| Formula | Case | Functional | Remark | Transition level above valence band of 4H-SiC (+2/+1) [eV] | Transition level above valence band of 4H-SiC (+1/0) [eV] |
|---|---|---|---|---|---|
| C_i near SiO<sub>2</sub>/4H-SiC on the polar (0001) and (0001̄) faces (model 3) | 3.6 Å into the 4H-SiC from interface 2, the C face, (000-1), of 4H-SiC against SiO2, bonded to 1 C + 3 Si at charge +2, bonded to 1 C + 3 Si at charge -2 | r2SCAN | one site in one model; the same calculation in HSE06 missed its lab check | 0.47 | 1.20 |